## Sr2LaMn2O7 in I4/mmm
r²SCAN+U results
mean imaginary dielectric constant ε₂ due to interband transitions at wavelengths of 800 to 2500 nm: 1.7

## GaTi2B2 in Cmmm, No. 65
r2SCAN results
mean imaginary dielectric constant ε₂ due to interband transitions at wavelengths of 800 to 2500 nm: 30

## BaMg2Au4Al in R-3m
r2SCAN results
mean imaginary dielectric constant ε₂ due to interband transitions at wavelengths of 800 to 2500 nm: 35

## PtTi3C in R-3c, No. 167
r2SCAN results
mean imaginary dielectric constant ε₂ due to interband transitions at wavelengths of 800 to 2500 nm: 33